* InSeS [No. 14], T/K = 300: r2SCAN+rVV10 median mean free path of heat carriers 32 nm, median group velocity of heat-carrying phonons 1.7 km/s, thermal-conductivity-weighted median phonon lifetime 17 ps
* CaSr2BaSb2O [No. 107], T/K = 300: r2SCAN+rVV10 median mean free path of heat carriers 24 nm, median group velocity of heat-carrying phonons 2.1 km/s, thermal-conductivity-weighted median phonon lifetime 11 ps
* Ta2Ga2Cu3CaO12 [No. 201], T/K = 300: r2SCAN median mean free path of heat carriers 59 nm, median group velocity of heat-carrying phonons 3.4 km/s, thermal-conductivity-weighted median phonon lifetime 15 ps
* double perovskite FeSr2SbO6 [No. 14], T/K = 300: r2SCAN+U median mean free path of heat carriers 5.5 nm, median group velocity of heat-carrying phonons 2.7 km/s, thermal-conductivity-weighted median phonon lifetime 2.7 ps
* Mg3WN4 [Pmn21], at 600 K: r2SCAN median mean free path of heat carriers 82 nm, median group velocity of heat-carrying phonons 3.4 km/s, thermal-conductivity-weighted median phonon lifetime 21 ps
* magnesium gallium vanadium oxide Mg2GaVO6 [No. 146], T/K = 300: r2SCAN median mean free path of heat carriers 16 nm, median group velocity of heat-carrying phonons 4.1 km/s, thermal-conductivity-weighted median phonon lifetime 3.7 ps
* CuLa2P2O [No. 12], T/K = 600: r2SCAN median mean free path of heat carriers 18 nm, median group velocity of heat-carrying phonons 2.6 km/s, thermal-conductivity-weighted median phonon lifetime 6.3 ps
* CaTa2O3(PO4)2 [C2/c], at 300 K: r2SCAN median mean free path of heat carriers 22 nm, median group velocity of heat-carrying phonons 2.8 km/s, thermal-conductivity-weighted median phonon lifetime 8.6 ps
* FeCaP2O7 [No. 2], T/K = 300: r2SCAN+U median mean free path of heat carriers 2.1 nm, median group velocity of heat-carrying phonons 2.3 km/s, thermal-conductivity-weighted median phonon lifetime 0.95 ps
* MgGeP2 [P-4m2], at 600 K: r2SCAN median mean free path of heat carriers 44 nm, median group velocity of heat-carrying phonons 3.2 km/s, thermal-conductivity-weighted median phonon lifetime 13 ps
* KMgSb [P4/nmm], at 600 K: r2SCAN+rVV10 median mean free path of heat carriers 15 nm, median group velocity of heat-carrying phonons 2.0 km/s, thermal-conductivity-weighted median phonon lifetime 7.2 ps
* LaCaAsTe [No. 160], T/K = 600: r2SCAN+rVV10 median mean free path of heat carriers 17 nm, median group velocity of heat-carrying phonons 1.9 km/s, thermal-conductivity-weighted median phonon lifetime 8.3 ps
* In2O3 [Pbcn], at 600 K: r2SCAN median mean free path of heat carriers 37 nm, median group velocity of heat-carrying phonons 3.0 km/s, thermal-conductivity-weighted median phonon lifetime 11 ps
* manganese platinum sulfide Mn2PtS6 [No. 12], T/K = 600: r2SCAN+rVV10 median mean free path of heat carriers 52 nm, median group velocity of heat-carrying phonons 2.7 km/s, thermal-conductivity-weighted median phonon lifetime 18 ps
* barium strontium rhodium oxide Ba3SrRhO6 [No. 167], T/K = 600: r2SCAN median mean free path of heat carriers 9.7 nm, median group velocity of heat-carrying phonons 2.5 km/s, thermal-conductivity-weighted median phonon lifetime 4.0 ps
* ZnGa2O4 [Imma], at 600 K: r2SCAN median mean free path of heat carriers 70 nm, median group velocity of heat-carrying phonons 4.0 km/s, thermal-conductivity-weighted median phonon lifetime 14 ps